Calculated properties

Crystal & System & Method & Remark & Result \\
\hline
Li atom occupying an W site in amorphous W$_{2}$C & site-averaged & DFT-r2SCAN & not checked against measurements; a learned potential made the glass; only 2 sites gave a value; sites were chosen for an easy hop of the host's atom & binding energy to a neighbouring W vacancy (positive if they attract) -0.54 eV \\
Hf atom occupying an W site in amorphous W$_{39}$Si$_{23}$N$_{38}$ & site-averaged & DFT-r2SCAN & not checked against measurements; a learned potential made the glass; sites were chosen for an easy hop of the host's atom & binding energy to a neighbouring W vacancy (positive if they attract) 0.00 eV; barrier to hop into a neighbouring W vacancy 1.04 eV; activation energy of the vacancy hop relative to W's own (barrier difference less binding) -0.37 eV \\
Pt atom occupying an W site in amorphous WSi$_{2}$ & site-averaged & RPBE on r2SCAN geometries & not checked against measurements; a learned potential made the glass; sites were chosen for an easy hop of the host's atom & binding energy to a neighbouring W vacancy (positive if they attract) 0.42 eV; barrier to hop into a neighbouring W vacancy 1.30 eV; activation energy of the vacancy hop relative to W's own (barrier difference less binding) -1.36 eV \\
Ga atom occupying an W site in amorphous W$_{64}$B$_{20}$N$_{16}$ & site-averaged & PBEsol on r2SCAN geometries & not checked against measurements; a learned potential made the glass; only 2 sites gave a value; sites were chosen for an easy hop of the host's atom & binding energy to a neighbouring W vacancy (positive if they attract) 0.30 eV; barrier to hop into a neighbouring W vacancy 0.18 eV; activation energy of the vacancy hop relative to W's own (barrier difference less binding) -0.85 eV \\